Calculated properties

SrCaZn2Si2 (space group P-3m1), neutral Sr vacancy, 24-atom cell
functional: DFT-r2SCAN
near-Fermi-level density of states (DOS, window half-width ≈ 0.4 eV): 0.388 states/eV per atom

Ti2Ru4Ni2AlSi3 (space group I4mm)
functional: DFT (LDA)
near-Fermi-level density of states (DOS, window half-width ≈ 0.4 eV): 0.524 states/eV per atom

W2TiMoS8 (tungsten titanium molybdenum sulfide) (space group Pmm2), neutral vacancy on the S sublattice (V_S) (next to 1 Mo and 2 W), 24-atom cell
functional: rVV10
near-Fermi-level density of states (DOS, window half-width ≈ 0.4 eV): 0.383 states/eV per atom

intermetallic CrIr3 (space group Pm-3m), Ni substituting for Ir (Ni_Ir), 4.17% Ni
functional: DFT-r2SCAN
near-Fermi-level density of states (DOS, window half-width ≈ 0.4 eV): 0.716 states/eV per atom
spin polarization P close to the Fermi level: 33.95 %
total spin moment ms of the cell: 11.59 Bohr magnetons
maximum atom-resolved spin moment: 2.400 Bohr magnetons

V3Al (space group Pm-3n), Ge substituting for Al, 25% Ge
functional: DFT (LDA)
near-Fermi-level density of states (DOS, window half-width ≈ 0.4 eV): 1.464 states/eV per atom
total spin moment ms of the cell: 0.001 Bohr magnetons
maximum atom-resolved spin moment: 0.000 Bohr magnetons

Pd7PtSn (space group Fmm2)
functional: DFT-PBEsol
near-Fermi-level density of states (DOS, window half-width ≈ 0.4 eV): 1.007 states/eV per atom
formation energy referenced to the I4/mmm phases of Pd8Sn and Pt8Sn: -1.533 meV/atom

ZrCoSi (zirconium cobalt silicide) (space group Pnma), Ga substituting for Si (Ga_Si), 1 in 8
functional: HSEsol
near-Fermi-level density of states (DOS, window half-width ≈ 0.4 eV): 0.439 states/eV per atom

intermetallic TiMnRuAl (space group F-43m), Mo substituting for Mn (Mo_Mn), 1 in 8
functional: r2SCAN+rVV10
near-Fermi-level density of states (DOS, window half-width ≈ 0.4 eV): 0.653 states/eV per atom
spin polarization P close to the Fermi level: -29.04 %
maximum atom-resolved spin moment: 3.611 Bohr magnetons

LaRh2GaGe (lanthanum rhodium gallium germanide) (space group I4mm), Cu substituting for Ga (Cu_Ga), 1 in 5
functional: HISS
near-Fermi-level density of states (DOS, window half-width ≈ 0.4 eV): 0.354 states/eV per atom

1T-titanium diselenide, Hf substituting for Ti (Hf_Ti), 1 in 9
functional: rVV10
near-Fermi-level density of states (DOS, window half-width ≈ 0.4 eV): 0.372 states/eV per atom

Zr5TiN6 (space group C2/m), neutral Ti-on-Zr antisite (site 3 of 3), 36-atom cell
functional: DFT-HSE06
near-Fermi-level density of states (DOS, window half-width ≈ 0.4 eV): 0.334 states/eV per atom

intermetallic Pd7Au6Sn3 (space group P4/mmm), neutral Au antisite on the Sn site (Au_Sn) (next to 4 Au and 8 Pd), 32-atom cell
functional: DFT-r2SCAN
near-Fermi-level density of states (DOS, window half-width ≈ 0.4 eV): 0.316 states/eV per atom

Lu5Sn3O (lutetium tin oxide) (space group Fmmm), P substituting for O (P_O), 1 in 4
functional: DFT-HSE06
near-Fermi-level density of states (DOS, window half-width ≈ 0.4 eV): 0.463 states/eV per atom

ordered Mg0.5Zn0.5Sc (space group P4mm), neutral vacancy on the Zn sublattice (V_Zn), 32-atom cell
functional: DFT-PBEsol
near-Fermi-level density of states (DOS, window half-width ≈ 0.4 eV): 1.069 states/eV per atom

Zr3MoSi2 (zirconium molybdenum silicide) (space group Pmc21), neutral vacancy on the Si sublattice (V_Si) (9-fold site), 24-atom cell
functional: r2SCAN+SOC
near-Fermi-level density of states (DOS, window half-width ≈ 0.4 eV): 0.770 states/eV per atom

SrLaRh2N2 (space group P-4m2), neutral N vacancy, 24-atom cell
functional: DFT-r2SCAN
near-Fermi-level density of states (DOS, window half-width ≈ 0.4 eV): 0.568 states/eV per atom

Zr2AgS4 (zirconium silver sulfide) (space group I41/amd)
functional: DFT-r2SCAN
near-Fermi-level density of states (DOS, window half-width ≈ 0.4 eV): 0.393 states/eV per atom

MoCu3Se4 (space group P-43m), P substituting for Se, 1 in 16
functional: DFT-HSE06
near-Fermi-level density of states (DOS, window half-width ≈ 0.4 eV): 0.456 states/eV per atom

Heusler Co2MnGa
functional: DFT (LDA)
near-Fermi-level density of states (DOS, window half-width ≈ 0.4 eV): 0.741 states/eV per atom
spin polarization P close to the Fermi level: 61.77 %
maximum atom-resolved spin moment: 2.518 Bohr magnetons
experiment: ordered moment 3 μB (L21, for Mn)

gray tin (tin), Nb substitutional (Nb_Sn), 1 in 32
functional: r2SCAN+SOC
near-Fermi-level density of states (DOS, window half-width ≈ 0.4 eV): 0.232 states/eV per atom

Zr2Rh3Si (space group R-3m), Sn substituting for Si, 1 in 4
functional: DFT-r2SCAN
near-Fermi-level density of states (DOS, window half-width ≈ 0.4 eV): 0.618 states/eV per atom

ZrS (space group P4/nmm), Li substituting for Zr, 6.25% Li
functional: SCAN+rVV10
near-Fermi-level density of states (DOS, window half-width ≈ 0.4 eV): 0.508 states/eV per atom

Ba2AuIn4Ge3 (barium gold indium germanide) (space group P-4m2)
functional: DFT-r2SCAN
near-Fermi-level density of states (DOS, window half-width ≈ 0.4 eV): 0.356 states/eV per atom

TaIrSi (tantalum iridium silicide) (space group Pnma), Ag substituting for Ta (Ag_Ta), 1 in 8
functional: DFT-HSE06
near-Fermi-level density of states (DOS, window half-width ≈ 0.4 eV): 0.263 states/eV per atom